Calculated properties

[PBEsol (partly with r²SCAN force constants) + T-matrix and Boltzmann transport] diamond cubic silicon in Fd3̄m, Te substitutional, charge state +1, 1 unpaired electron, free-carrier scattering neglected (remark: the same calculation in r2SCAN missed its lab check on dopants that give free carriers; leaves out scattering by the defect's spin or reorientation; rough, as it's largely extrapolated to long waves; from a small supercell, whose images affect the defect strongly; sensitive to a small gap between the defect's levels): 300 K lattice thermal conductivity at a defect density of 1E21 cm-3 = 18.2 W/mK
[PBEsol (partly with r²SCAN force constants) + T-matrix and Boltzmann transport] rutile SnO2 in P42/mnm, Mg on Sn's site, charge -2, no free-carrier scattering, averaged over directions (remark: the same calculation in r2SCAN missed its lab check on dopants that give free carriers; the defect's scattering is probably a little low): lattice thermal conductivity at 300 K for a defect concentration of 1 × 10¹⁷ cm⁻³ = 38.4 W/mK, 300 K lattice thermal conductivity at a defect density of 1E18 cm-3 = 38.3 W/mK, kL (300 K, defect conc. 1e19 cm⁻³) = 37.3 W/mK, lattice thermal conductivity at 300 K for a defect concentration of 1 × 10²⁰ cm⁻³ = 30.8 W/mK, 300 K lattice thermal conductivity at a defect density of 1E21 cm-3 = 16.1 W/mK
[PBEsol (partly with r²SCAN force constants) + T-matrix and Boltzmann transport] ZB gallium arsenide, C atom occupying a Ga lattice site, charge state +1, free-carrier scattering neglected (remark: the same calculation in r2SCAN missed its lab check on dopants that give free carriers; the defect's scattering is probably a little low): lattice thermal conductivity at 300 K for a defect concentration of 1 × 10¹⁷ cm⁻³ = 35.9 W/mK, 300 K lattice thermal conductivity at a defect density of 1E18 cm-3 = 35.7 W/mK, kL (300 K, defect conc. 1e19 cm⁻³) = 34.2 W/mK, lattice thermal conductivity at 300 K for a defect concentration of 1 × 10²⁰ cm⁻³ = 26.0 W/mK, 300 K lattice thermal conductivity at a defect density of 1E21 cm-3 = 13.3 W/mK
[HSE06 (partly with r²SCAN force constants) + T-matrix and Boltzmann transport] zinc-blende GeSi in F4̄3m, La atom occupying a Ge lattice site, ordered supercell, defect charge -1, La displaced from the lattice site, akin to a vacancy–interstitial complex, defect density 1e20 cm^-3, excluding scattering by free carriers (remark: the same calculation in r2SCAN missed its lab check on dopants that give free carriers; from a small supercell, whose images affect the defect strongly; the real, disordered material conducts heat much less well; rough, as an atom is too loosely held to be harmonic): lattice thermal conductivity at 300 K with defect scattering from the mass difference only = 69.7 W/mK, lattice thermal conductivity at 300 K with defect scattering from force-constant changes only = 23.5 W/mK
[PBEsol (partly with r²SCAN force constants) + T-matrix and Boltzmann transport] 3C-SiC in F-43m, interstitial Li, charge +1, no free-carrier scattering, 1e20 defects/cm³ (remark: the same calculation in r2SCAN missed its lab check on dopants that give free carriers; the defect's scattering is probably a little low; may not be converged in the phonon mesh): κph at 300 K for a 20 nm phonon-boundary scattering length = 33.3 W/mK, κph at 300 K for a 100 nm phonon-boundary scattering length = 88.5 W/mK, κph at 300 K for a 1000 nm phonon-boundary scattering length = 199 W/mK
[HSE06 (partly with r²SCAN force constants) + T-matrix and Boltzmann transport] MgO in Fm-3m, interstitial F, charge -1, no free-carrier scattering (remark: the same calculation in r2SCAN missed its lab check on dopants that give free carriers; the defect's scattering is probably a little low; may not be converged in the phonon mesh): lattice thermal conductivity at 300 K for a defect concentration of 1 × 10¹⁷ cm⁻³ = 54.8 W/mK, 300 K lattice thermal conductivity at a defect density of 1E18 cm-3 = 54.2 W/mK, kL (300 K, defect conc. 1e19 cm⁻³) = 50.3 W/mK, lattice thermal conductivity at 300 K for a defect concentration of 1 × 10²⁰ cm⁻³ = 35.8 W/mK, 300 K lattice thermal conductivity at a defect density of 1E21 cm-3 = 15.4 W/mK
[r²SCAN + T-matrix and Boltzmann transport] indium gallium zinc oxide (ZnInGaO₄) in R3m, Fe atom occupying an In lattice site, ordered structure, charge state +2, 3 unpaired electrons, phonon-carrier scattering neglected, defect concentration 1×10²⁰ cm⁻³, directionally averaged (remark: this method missed its lab check on dopants that give free carriers; the defect's scattering is probably a little low; leaves out scattering by the defect's spin or reorientation; the change in the bonds probably reaches beyond the atoms calculated; the real, disordered material conducts heat much less well): κph at 300 K for a 20 nm phonon-boundary scattering length = 4.87 W/mK, κph at 300 K for a 100 nm phonon-boundary scattering length = 8.13 W/mK, κph at 300 K for a 1000 nm phonon-boundary scattering length = 13.7 W/mK
[r²SCAN + T-matrix and Boltzmann transport] α-beryllium oxide, P atom occupying a Be lattice site, q = +3, defect density 1×10²⁰ cm⁻³, without phonon-carrier scattering (remark: this method missed its lab check on dopants that give free carriers; the defect's scattering is probably a little low): κL (⊥ c, 300 K) = 143 W/mK, κph(300 K) along c = 144 W/mK
[r²SCAN + T-matrix and Boltzmann transport] germanium-I, C substitutional, neutral, defect concentration 1 × 10²⁰ cm⁻³ (remark: this method missed its lab check): κph at 300 K for a 20 nm phonon-boundary scattering length = 7.06 W/mK, κph at 300 K for a 100 nm phonon-boundary scattering length = 14.4 W/mK, κph at 300 K for a 1000 nm phonon-boundary scattering length = 26.6 W/mK
[HSE06 (partly with r²SCAN force constants) + T-matrix and Boltzmann transport] β-silicon nitride, interstitial Mg atom, q = +2, defect density 1×10²⁰ cm⁻³, without phonon-carrier scattering (remark: the same calculation in r2SCAN missed its lab check on dopants that give free carriers; the defect's scattering is probably a little low; this method makes the pure crystal's conductivity far too high; rough, as an atom is too loosely held to be harmonic): κL (⊥ c, 300 K) = 104 W/mK, κph(300 K) along c = 227 W/mK
[HSE06 (partly with r²SCAN force constants) + T-matrix and Boltzmann transport] beta-gallium oxide, Y atom occupying a Ga lattice site, 1 × 10²⁰ charge-neutral defects per cm³ on octahedral gallium sites, mean over crystal directions (remark: the same calculation in r2SCAN missed its lab check): lattice thermal conductivity at 300 K with defect scattering from the mass difference only = 16.1 W/mK, lattice thermal conductivity at 300 K with defect scattering from force-constant changes only = 14.2 W/mK
[r²SCAN + T-matrix and Boltzmann transport] wurtzite AlN in P63mc, Sb on Al's site, neutral, 1e20 defects/cm³, averaged over directions (remark: this method missed its lab check): κph at 300 K for a 20 nm phonon-boundary scattering length = 27.0 W/mK, κph at 300 K for a 100 nm phonon-boundary scattering length = 51.8 W/mK, κph at 300 K for a 1000 nm phonon-boundary scattering length = 72.7 W/mK
[r²SCAN + T-matrix and Boltzmann transport] zinc-blende indium arsenide, interstitial F atom, charge state -1, free-carrier scattering neglected (remark: this method missed its lab check on dopants that give free carriers; the defect's scattering is probably a little low; the host's gap nearly or wholly closes in this functional): lattice thermal conductivity at 300 K for a defect concentration of 1 × 10¹⁷ cm⁻³ = 24.2 W/mK, 300 K lattice thermal conductivity at a defect density of 1E18 cm-3 = 24.0 W/mK, kL (300 K, defect conc. 1e19 cm⁻³) = 22.6 W/mK, lattice thermal conductivity at 300 K for a defect concentration of 1 × 10²⁰ cm⁻³ = 16.7 W/mK, 300 K lattice thermal conductivity at a defect density of 1E21 cm-3 = 8.39 W/mK
[PBEsol (partly with r²SCAN force constants) + T-matrix and Boltzmann transport] m-hafnium oxide, H atom occupying an O lattice site, H displaced from the 3-coordinated O site on relaxation, 1×10²⁰ defects per cm³ of charge -1, orientation average, excluding phonon scattering by free carriers (remark: the same calculation in r2SCAN missed its lab check on dopants that give free carriers; the defect's scattering is probably a little low; the change in the bonds probably reaches beyond the atoms calculated; the host's anharmonic force constants fit less well than usual; rough, as an atom is too loosely held to be harmonic): κph at 300 K for a 20 nm phonon-boundary scattering length = 4.56 W/mK, κph at 300 K for a 100 nm phonon-boundary scattering length = 6.61 W/mK, κph at 300 K for a 1000 nm phonon-boundary scattering length = 8.97 W/mK
[PBEsol (partly with r²SCAN force constants) + T-matrix and Boltzmann transport] bixbyite indium oxide, La atom occupying an In lattice site, In(C2) site, q = 0 (remark: the same calculation in r2SCAN missed its lab check): lattice thermal conductivity at 300 K for a defect concentration of 1 × 10¹⁷ cm⁻³ = 12.8 W/mK, 300 K lattice thermal conductivity at a defect density of 1E18 cm-3 = 12.8 W/mK, kL (300 K, defect conc. 1e19 cm⁻³) = 12.6 W/mK, lattice thermal conductivity at 300 K for a defect concentration of 1 × 10²⁰ cm⁻³ = 11.4 W/mK, 300 K lattice thermal conductivity at a defect density of 1E21 cm-3 = 7.80 W/mK
[HSE06 (partly with r²SCAN force constants) + T-matrix and Boltzmann transport] α-Al2O3 in R-3c, vacancy on Al's site, charge -3, no free-carrier scattering, 1e20 defects/cm³ (remark: the same calculation in r2SCAN missed its lab check on dopants that give free carriers; the defect's scattering is probably a little low; the change in the bonds probably reaches beyond the atoms calculated; a lower structure may have been missed; this charge state may not be the stable one): κL (⊥ c, 300 K) = 28.0 W/mK, κph(300 K) along c = 28.7 W/mK
[HSE06 (partly with r²SCAN force constants) + T-matrix and Boltzmann transport] wurtzite gallium nitride, Pt atom occupying a Ga lattice site, 1×10^20 uncharged defects per cm³, each with 3 unpaired electrons, mean over directions (remark: the same calculation in r2SCAN missed its lab check; leaves out scattering by the defect's spin or reorientation): lattice thermal conductivity at 300 K with defect scattering from the mass difference only = 111 W/mK, lattice thermal conductivity at 300 K with defect scattering from force-constant changes only = 148 W/mK
[PBEsol (partly with r²SCAN force constants) + T-matrix and Boltzmann transport] zinc-blende boron nitride, Ge atom occupying a B lattice site, q = +1, defect density 1×10²⁰ cm⁻³, without phonon-carrier scattering (remark: the same calculation in r2SCAN missed its lab check on dopants that give free carriers; the defect's scattering is probably a little low; from a small supercell, whose images affect the defect strongly): κph at 300 K for a 20 nm phonon-boundary scattering length = 58.3 W/mK, κph at 300 K for a 100 nm phonon-boundary scattering length = 142 W/mK, κph at 300 K for a 1000 nm phonon-boundary scattering length = 239 W/mK
[HSE06 (partly with r²SCAN force constants) + T-matrix and Boltzmann transport] zinc-blende indium phosphide, Sc atom occupying an In lattice site, neutral, defect concentration 1 × 10²⁰ cm⁻³ (remark: the same calculation in r2SCAN missed its lab check): κph at 300 K for a 20 nm phonon-boundary scattering length = 4.05 W/mK, κph at 300 K for a 100 nm phonon-boundary scattering length = 9.12 W/mK, κph at 300 K for a 1000 nm phonon-boundary scattering length = 18.2 W/mK
[HSE06 (partly with r²SCAN force constants) + T-matrix and Boltzmann transport] zinc-blende aluminum phosphide, Ga atom occupying an Al lattice site, neutral, defect concentration 1 × 10²⁰ cm⁻³ (remark: the same calculation in r2SCAN missed its lab check): κph at 300 K for a 20 nm phonon-boundary scattering length = 11.9 W/mK, κph at 300 K for a 100 nm phonon-boundary scattering length = 25.1 W/mK, κph at 300 K for a 1000 nm phonon-boundary scattering length = 43.3 W/mK
[PBEsol (partly with r²SCAN force constants) + T-matrix and Boltzmann transport] zinc-blende boron phosphide in F4̄3m, Si atom occupying a P lattice site, q = -1, defect density 1×10²⁰ cm⁻³, without phonon-carrier scattering (remark: the same calculation in r2SCAN missed its lab check on dopants that give free carriers; the change in the bonds probably reaches beyond the atoms calculated): lattice thermal conductivity at 300 K with defect scattering from the mass difference only = 489 W/mK, lattice thermal conductivity at 300 K with defect scattering from force-constant changes only = 447 W/mK
[PBEsol (partly with r²SCAN force constants) + T-matrix and Boltzmann transport] zinc-blende aluminum antimonide, Sn atom occupying an Al lattice site, charge state +1, free-carrier scattering neglected (remark: the same calculation in r2SCAN missed its lab check on dopants that give free carriers; the defect's scattering is probably a little low): lattice thermal conductivity at 300 K for a defect concentration of 1 × 10¹⁷ cm⁻³ = 40.7 W/mK, 300 K lattice thermal conductivity at a defect density of 1E18 cm-3 = 40.3 W/mK, kL (300 K, defect conc. 1e19 cm⁻³) = 36.7 W/mK, lattice thermal conductivity at 300 K for a defect concentration of 1 × 10²⁰ cm⁻³ = 24.0 W/mK, 300 K lattice thermal conductivity at a defect density of 1E21 cm-3 = 10.2 W/mK
[r²SCAN + T-matrix and Boltzmann transport] wurtzite zinc oxide in P6₃mc, P atom occupying a Zn lattice site, q = +3, defect density 1×10²⁰ cm⁻³, without phonon-carrier scattering, orientational average (remark: this method missed its lab check on dopants that give free carriers; the defect's scattering is probably a little low): lattice thermal conductivity at 300 K with defect scattering from force-constant changes only = 23.1 W/mK